First-principles data

Crystal & Case & Theory & Remark & Length of the shortest arsenic–gallium bond [Å] & Maximum bond distance r$_{max}$(As–Ga) [Å] & Bond length between surface As and adsorbate Pt [Å] \\
\hline
clean GaAs(110) & surface As atom (bonded to 3 Ga, and to Pt of the adsorbate; 0.2 Å below the adsorbate-free surface's top heavy atom) beside intact adsorbed Pt(MeCp)Me3, coverage 0.74 per nm² & r2SCAN+rVV10 & partly dissociated, with a bond stretched by over 18% & 2.42 & 2.50 & 2.56 \\